DFT results

Task: estimate the rigid-ion Morse (force field) result for the (010) facet of monoclinic Al2GeSiO7 in Cm, no. 8 (11.8 Å film).
Answer: surface energy σ 2.48 J/m^2

Q: What does DFT-PBEsol give for the (101) facet of tetragonal NiCoSi4 in P4/mmm, no. 123 (9.2 Å film)?
A: The surface energy σ is 1.53 J/m^2.

Task: estimate the PET-MAD-S 1.6 (machine-learned potential) result for the (11-20) facet of trigonal ordered CdSe0.5Te0.5 in P3m1, no. 156 (4.5 Å film).
Answer: surface energy σ 0.24 J/m^2

Q: What does DFT-PBE give for the (110) facet of chalcopyrite InCuS2 (5.9 Å film)?
A: The surface energy σ is 0.39 J/m^2.